First-principles data

compound  space group  case  functional  remark  specific surface energy [J m⁻²]
Pd4Au3Al(100) surface  I4/mmm  8.2 Å thin film  GGA-PBEsol  -  1.5
Sr4Mg5La(101) surface  P4/mmm  12.0 Å thin film  GGA-PBEsol  -  0.7
Pt3Al(311) surface  Pm-3m  3.5 Å thin film  GGA-PBEsol  doubtful: the cells may differ in a second way, such as a distortion that only some of them made, so their differences needn't come from the stated change  2.3
LaZnAsN(11-20) surface  P63mc  6.0 Å thin film  r²SCAN  -  0.8
Pd4Te(010) surface  Fdd2  13.2 Å thin film  r²SCAN  doubtful: it includes the strain energy of another functional's geometry  0.6
MoPd2(0001) surface  R-3m  13.5 Å thin film  r²SCAN  -  1.2
LaAuInGa2  Imm2  (100) surface, 8.7 Å film  PET-OMat-S (machine-learned potential)  -  0.7
ZnBi2F8(010) surface  C2/m  7.3 Å thin film  HISS  doubtful: it includes the strain energy of another functional's geometry  0.4
Pd3Cu(0001) surface  P63/mmc  11.1 Å thin film  PET-MAD-S 1.6 (machine-learned potential)  -  1.6
ScZnIn(11-20) surface  P63mc  8.9 Å thin film  HISS  doubtful: it includes the strain energy of another functional's geometry  1.4
EuPd3  Pm-3m  (111) surface, 9.5 Å film  HSE  doubtful: it includes the strain energy of another functional's geometry  0.9
rhombohedral sodium azide(10-10) surface  -  6.3 Å thin film  HSE  -  0.3
Ti5Ru(110) surface  P4/mmm  8.5 Å thin film  SevenNet-0 (machine-learned potential)  -  1.6
MgTaIrZn(110) surface  F-43m  17.7 Å thin film  r²SCAN  -  1.9
TaMo2C(11-20) surface  P63/mmc  6.0 Å thin film  HSE03  doubtful: it includes the strain energy of another functional's geometry  3.0
AuRhO2  P63/mmc  (10-10) surface, 8.0 Å film  r2SCAN+D3(BJ)  -  1.5